Computed values

With r2SCAN, we obtain for a Zn atom (bonded to 5 O; to 4 O without the defect; 3.83 Å from the defect) at an O vacancy with one H 3.7 Å away (charge -1; as H on metal; the missing O was bonded to 4 Zn; the metals nearest to the vacant site are Zn at 1.3 Å, Zn at 1.7 Å, Zn at 1.7 Å, Zn at 2.8 Å and In at 3.3 Å) in a-InZnO (In:Zn = 1:3) (remark: such values missed their lab check; a learned potential made the glass; it may ionize in a larger cell; metals trap two of the electrons, and in HSE06 such forms are almost never as stable as charge +1; includes a lasting rearrangement of the glass) a nuclear quadrupole coupling constant C_Q of ⁶⁷Zn of -10.7 MHz and a η_Q of 0.08.
Calculations on a Zn atom (neighbours O at 1.86, 1.98, 2.05 and 2.12 Å; nearest metal Ga at 2.50 Å; 2.67 Å from the defect) at an O vacancy (charge +2; the missing O was bonded to 1 Ga and 2 Zn; nearest metals Zn at 2.0 Å, Zn at 2.7 Å, Ga at 2.7 Å, Zn at 2.8 Å and Zn at 3.0 Å) in a-GaZnO (Ga:Zn = 1:5) with r2SCAN (remark: such values missed their lab check; a learned potential made the glass; includes a lasting rearrangement of the glass) yield a nuclear quadrupole coupling constant C_Q of ⁶⁷Zn of -31.8 MHz and a η_Q of 0.38.
Calculations on a Zn atom (bonded to 4 O; to 3 O without the defect; 2.97 Å from the defect) at interstitial H (charge -1; as H on metal; nearest metals Ga at 1.6 Å, Ga at 2.7 Å, Zn at 3.0 Å, Zn at 3.0 Å and Ga at 3.1 Å) in amorphous Ga-Zn oxide (Ga:Zn = 2:1) with HSE06 on r2SCAN geometries (remark: such values missed their lab check; a learned potential made the glass; usually not the lowest form at this charge) yield a nuclear quadrupole coupling constant C_Q of ⁶⁷Zn of -7.5 MHz.
With r2SCAN, we obtain for a Zn atom (bonded to 4 O; 2.86 Å from the defect) at an O vacancy holding two H (charge 0; as two H on metals; the missing O was bonded to 2 Ga and 1 Zn; nearest metals Ga at 1.7 Å, Ga at 2.0 Å, Zn at 2.4 Å, Zn at 3.0 Å and Zn at 3.3 Å) in amorphous Ga-Zn oxide (Ga:Zn = 1:1) (remark: such values missed their lab check; a learned potential made the glass) a nuclear quadrupole coupling constant C_Q of ⁶⁷Zn of 22.6 MHz and a η_Q of 0.51.
Calculations on a Zn atom (bonded to 4 O; 1.94 Å from the defect) at an O vacancy (charge 0; the missing O was bonded to 1 Ga and 2 Zn; nearest metals Ga at 1.5 Å, Zn at 1.5 Å, Zn at 1.9 Å, Ga at 3.0 Å and Zn at 3.3 Å) in a-GaZnO (Ga:Zn = 1:2) with HSE06 on r2SCAN geometries (remark: such values missed their lab check; a learned potential made the glass; the sign means little, as η is near 1) yield a nuclear quadrupole coupling constant C_Q of ⁶⁷Zn of -19.1 MHz.
Calculations on a Zn atom (bonded to 4 O at 1.90 to 2.01 Å) in a-InZnO (In:Zn = 1:2) (defect-free, quenched sample 3) with r2SCAN (remark: such values missed their lab check; a learned potential made the glass) yield a nuclear quadrupole coupling constant C_Q of ⁶⁷Zn of -16.9 MHz and a η_Q of 0.78.
With LAK on r2SCAN geometries, we obtain for a Zn atom (bonded to 4 O; 3.25 Å from the defect) at an O vacancy holding one H (charge -1; as H on metal; the missing O was bonded to 1 In and 3 Zn; nearest metals Zn at 1.8 Å, Zn at 2.0 Å, Zn at 2.2 Å, In at 2.7 Å and Zn at 3.0 Å) in a-InZnO (In:Zn = 1:5) (remark: such values missed their lab check; a learned potential made the glass; it may ionize in a larger cell; metals trap two of the electrons, and in HSE06 such forms are almost never as stable as charge +1; includes a lasting rearrangement of the glass) a nuclear quadrupole coupling constant C_Q of ⁶⁷Zn of 15.7 MHz.
With r2SCAN, we obtain for a Zn atom (bonded to 4 O; 3.69 Å from the defect) at interstitial H (charge -1; as H on metal; nearest metals Zn at 1.7 Å, Ga at 1.7 Å, Zn at 2.5 Å, Zn at 2.9 Å and Zn at 3.1 Å) in amorphous indium gallium zinc oxide with an atomic ratio of In:Ga:Zn = 1:3:6 (remark: such values missed their lab check; a learned potential made the glass; usually not the lowest form at this charge) a nuclear quadrupole coupling constant C_Q of ⁶⁷Zn of -15.6 MHz and a η_Q of 0.39.